Q: What does DFT (r2SCAN) give for CsTlO$_2$ in C2/m?
A: The E$_f$ is -1.0 eV atom⁻¹.

Task: estimate the DFT (r2SCAN) result for InNbS$_2$ in P$\bar{6}$m2.
Answer: E$_f$ -1.0 eV atom⁻¹

Q: What does r2SCAN+rVV10 give for Ca$_2$NiIrN$_2$ in P4$_2$/mnm?
A: The E$_f$ is -0.8 eV atom⁻¹.

Task: estimate the r2SCAN+rVV10 result for NaRaF$_3$ in Pm$\bar{3}$m.
Answer: E$_f$ -3.6 eV atom⁻¹

Q: What does r2SCAN+rVV10 give for GaHfS$_4$Cl in Pmmn?
A: The E$_f$ is -1.2 eV atom⁻¹.

Task: estimate the DFT (r2SCAN) result for SnP$_3$ in R$\bar{3}$m.
Answer: E$_f$ 0.0 eV atom⁻¹

Q: What does DFT (r2SCAN) give for CaAl in Cmcm?
A: The E$_f$ is -0.3 eV atom⁻¹.

Task: estimate the DFT (r2SCAN) result for KHg2ScO4 in C2/m.
Answer: E$_f$ -1.7 eV atom⁻¹

Task: estimate the r2SCAN+rVV10 result for Cs$_2$SnP$_2$O$_7$ in P4bm.
Answer: E$_f$ -2.3 eV atom⁻¹

Task: estimate the r2SCAN+rVV10 result for LiAuTe in P6$_3$mc.
Answer: E$_f$ -0.5 eV atom⁻¹

Task: estimate the r2SCAN+rVV10 result for Cs$_6$K$_2$O in I4/mmm.
Answer: E$_f$ -0.4 eV atom⁻¹

Task: estimate the r2SCAN+rVV10 result for CoSe$_2$Cl$_2$ in P2/m.
Answer: E$_f$ -0.5 eV atom⁻¹

Q: What does DFT (r2SCAN) give for AuSb$_8$Te in R$\bar{3}$m?
A: The E$_f$ is 0.0 eV atom⁻¹.

Task: estimate the HSE06+D3 result for CaMgAsI in P-3m1.
Answer: E$_f$ -1.4 eV atom⁻¹

Task: estimate the DFT (r2SCAN) result for Ca$_5$MgTi$_6$O$_{18}$ in Pmc2$_1$.
Answer: E$_f$ -3.4 eV atom⁻¹

Q: What does r2SCAN+rVV10 give for HfTa2H4 in I41/a?
A: The E$_f$ is -0.3 eV atom⁻¹.